First-principles data

Crystal; Space group; Case; Theory; N(E) within ~0.4 eV of E_F [states/eV per atom]
La2AuCu4Si3; C222; Ga_{Si} center (4-fold site), 1 in 9; r2SCAN; 0.411